DFT results

compound, system, theory, isotropic hyperfine parameter a for ¹¹B [MHz], b(¹¹B) (A∥ = a + 2b) [MHz], ¹¹B nuclear quadrupole coupling eQV_zz/h [MHz], local spin population from Voronoi analysis [electrons]
c-boron nitride, "manganese-on-boron substitution, charge +2, spin 1, about Td symmetry, nucleus: B with 4 N at 1.55 to 1.57 Å, 4.44 Å from the atom with the most spin, mean of 12 alike", PBEsol on HSE06 geometries, 0.20, 0.28, -0.21, 0.000